Task: estimate the AM05 result for B1 Mg1 Ni3 (space group Pm-3m) (remark: doubtful: the average over energy may be far from the value at the Fermi level itself, and can even change the other way).
Answer: N(E) within ~0.4 eV of EF 0.548 states/eV per atom

Task: estimate the GGA-PBEsol result for a neutral Ag monovacancy in Ag1 Au1 Bi1 Se3 (space group P21/m) (24-atom supercell) (remark: doubtful: the cells may differ in a second way, such as a distortion that only some of them made, so their differences needn't come from the stated change).
Answer: N(E) within ~0.4 eV of EF 0.216 states/eV per atom

Task: estimate the DFT-LDA result for neutral antisite Ti on the Ge sublattice (next to 2 Ge and 8 Mo) in ordered TiMo4Ge1.5Si1.5 (space group P1) (32-atom supercell).
Answer: N(E) within ~0.4 eV of EF 0.621 states/eV per atom

Task: estimate the GGA-PBEsol result for Ba-site Eu in ordered Ba0.5Sr0.5Zn (space group R3m) (site fraction 1/7).
Answer: N(E) within ~0.4 eV of EF 1.068 states/eV per atom, spin polarization near EF 13.11 %, M_tot per cell 7.454 μ_B and largest on-site spin moment 6.897 μ_B

Task: estimate the r2SCAN+D3(BJ) result for a neutral Sb monovacancy (4-fold site) in Cu1 La1 Pd1 Sb2 (space group P4/nmm) (40-atom supercell).
Answer: N(E) within ~0.4 eV of EF 0.391 states/eV per atom

Q: What does r²SCAN give for Mn-site Re in L21 MnCo2Ge (site fraction 1/8)?
A: The N(E) within ~0.4 eV of EF is 0.345 states/eV per atom, the spin polarization near EF is 74.89 %, the M_tot per cell is 40.01 μ_B and the largest on-site spin moment is 3.332 μ_B.

Task: estimate the r²SCAN result for Pd substituting for Nb in A15 Nb3Sn (space group Pm-3n) (1 in 24).
Answer: N(E) within ~0.4 eV of EF 0.914 states/eV per atom

Q: What does HSE give for Ir-site Ni in Al4 Eu1 Ir1 Si2 (space group P4/mmm) (site fraction 1/4)?
A: The N(E) within ~0.4 eV of EF is 0.188 states/eV per atom, the spin polarization near EF is 6.48 %, the M_tot per cell is 27.86 μ_B and the largest on-site spin moment is 6.921 μ_B.

Task: estimate the HSE result for Zn-site Ag (next to 5 Pd, 1 Ti and 8 Zn) in Pd2 Ti1 Zn3 (space group P4mm) (site fraction 1/12).
Answer: N(E) within ~0.4 eV of EF 0.324 states/eV per atom, spin polarization near EF 6.40 %, M_tot per cell 3.293 μ_B and largest on-site spin moment 0.718 μ_B

Q: What does r²SCAN give for Cu substituting for Pt (12-fold site) in CaPt7Bi2P2 (space group I4/mmm) (1 in 14)?
A: The N(E) within ~0.4 eV of EF is 0.341 states/eV per atom.

Q: What does vdW-DF2 give for Ga-site Li (site 3 of 3) in Ga3 Y4 Zn1 (space group Pmm2) (site fraction 1/12)?
A: The N(E) within ~0.4 eV of EF is 1.068 states/eV per atom.

Q: What does HSE give for Pt1 Se8 Sn2 Ti1 (space group P2/m)?
A: The N(E) within ~0.4 eV of EF is 0.130 states/eV per atom.

Q: What does GGA-PBEsol give for Al1 As2 Ga2 N1 (space group P3m1)?
A: The N(E) within ~0.4 eV of EF is 0.097 states/eV per atom, the Hill shear modulus is 34.87 GPa, the isotropic Young's modulus in the Voigt–Reuss–Hill (VRH) scheme is 91.75 GPa, the elastic constant C11 is 120.8 GPa, the elastic constant C12 is 66.18 GPa and the elastic constant C13 is 48.78 GPa.

Task: estimate the GGA-PBEsol result for Ba2 Pt3 (space group C2/c).
Answer: N(E) within ~0.4 eV of EF 0.378 states/eV per atom

Q: What does HSE give for a neutral Ga monovacancy (next to 1 Ga and 1 Pd) in Ga3 Pd1 Sr3 (space group P-1) (28-atom supercell)?
A: The N(E) within ~0.4 eV of EF is 0.565 states/eV per atom.

Q: What does TM give for a neutral Pt monovacancy in Ge4 Ni1 Pt1 Zr2 (space group Pm) (32-atom supercell) (remark: doubtful: the cell, or its vacuum, may be too small for this result)?
A: The N(E) within ~0.4 eV of EF is 0.558 states/eV per atom.

Q: What does GGA-PBEsol give for Ga-site Ge in C1 Ga1 N1 Ti3 (space group P-3m1) (site fraction 1/8)?
A: The N(E) within ~0.4 eV of EF is 0.395 states/eV per atom.

Task: estimate the r²SCAN result for a neutral Cu-on-Sb antisite (site 3 of 3) in Sr2AgCu3Sb4 (space group P-4m2) (40-atom cell).
Answer: N(E) within ~0.4 eV of EF 0.285 states/eV per atom

Q: What does TASK give for NbIr (space group P4/mmm)?
A: The N(E) within ~0.4 eV of EF is 0.772 states/eV per atom.

Task: estimate the HSE result for Al1 Mn2 (space group I4/mmm) (remark: doubtful: the k-mesh, or the interpolation on it, may be too coarse).
Answer: N(E) within ~0.4 eV of EF 0.666 states/eV per atom

Task: estimate the rVV10 result for Ag2 Cu1 Sn1 (space group P4/mmm).
Answer: N(E) within ~0.4 eV of EF 0.313 states/eV per atom

Q: What does DFT-LDA give for a neutral Sc monovacancy in Sc2 Sn1 Zn2 (space group P4/mbm) (30-atom supercell)?
A: The N(E) within ~0.4 eV of EF is 0.642 states/eV per atom.

Q: What does GAM give for a neutral Sr monovacancy in Pd4 Si1 Sr1 (space group Pmma) (24-atom supercell)?
A: The N(E) within ~0.4 eV of EF is 0.383 states/eV per atom.

Task: estimate the r²SCAN result for a neutral Zn monovacancy (site 2 of 3) in ordered Mg0.25Zn0.75Cu (space group P4/mmm) (32-atom supercell).
Answer: N(E) within ~0.4 eV of EF 0.258 states/eV per atom

Q: What does HSE give for Ag-site Au in Ag1 In1 Sr1 Zn2 (space group C2) (site fraction 1/5)?
A: The N(E) within ~0.4 eV of EF is 0.439 states/eV per atom.

Task: estimate the GGA-PBEsol result for a neutral Au vacancy (next to 8 Au and 4 Cu) in PdAu6Cu (space group P4/mmm) (32-atom cell).
Answer: N(E) within ~0.4 eV of EF 0.321 states/eV per atom

Q: What does HSE give for Y5InSe4 (space group I4/m)?
A: The N(E) within ~0.4 eV of EF is 0.299 states/eV per atom.

Q: What does HSE06+D3(BJ) give for a neutral S monovacancy (site 1 of 10) in Nb1 S10 Sn3 Ti1 (space group P3m1) (45-atom supercell)?
A: The N(E) within ~0.4 eV of EF is 0.162 states/eV per atom.

Q: What does r2SCAN+D3(BJ) give for neutral antisite Se on the Sn sublattice in O1 Se2 Sn1 Y1 (space group P4/nmm) (30-atom supercell) (remark: doubtful)?
A: The N(E) within ~0.4 eV of EF is 0.175 states/eV per atom.

Q: What does HSE give for Ba3CaSn2O9 (space group P-3m1)?
A: The N(E) within ~0.4 eV of EF is 0.663 states/eV per atom.

Task: estimate the GGA-PBEsol result for Fe2 Mn1 Ni9 (space group Cmmm).
Answer: N(E) within ~0.4 eV of EF 0.835 states/eV per atom, spin polarization near EF -33.47 % and largest on-site spin moment 3.231 μ_B

Q: What does r²SCAN give for a neutral Co vacancy (site 1 of 5) in Co7Ge (space group Pmm2) (32-atom cell)?
A: The N(E) within ~0.4 eV of EF is 0.831 states/eV per atom, the spin polarization near EF is -64.65 %, the M_tot per cell is 46.8 μ_B and the largest on-site spin moment is 1.910 μ_B.